The (100) surface of Sr2Ni3 [Immm] (6.3 Å film) was studied in LDA, where its work function equals 2.9 eV.
Within PBEsol, the (001) face of C3 Nb1 Ta2 [Cmcm] (slab thickness = 4.4 Å) is found to have a work function of 3.4 eV.